Computed values

TaGa2Al intermetallic, film, in (100) orientation,, ~11 Å slab cut parallel to {110} of the tetragonal parent structure, with Cd occupying the outermost Al sites by DFT (r2SCAN) => density of states within about 0.2 eV of the Fermi energy 0.446 states/eV per atom
tetragonal HfScMn4Al8 intermetallic [P4/mmm, tetragonal] by DFT (r2SCAN) (remark: doubtful) => arithmetic mean of the Voigt and Reuss shear moduli 76.89 GPa, polycrystalline Young's modulus (Hill) 183.1 GPa, maximum zone-centre vibrational frequency of the computational cell 392.1 cm⁻¹, atomic orbital magnetic moment (most magnetic element) 0.029 μ_B, ΔH_mix relative to ScMn2Al4 (I4/mmm) and HfMn2Al4 (I4/mmm) 6.985 meV atom⁻¹, Poisson's ratio (Voigt–Reuss–Hill average) 0.191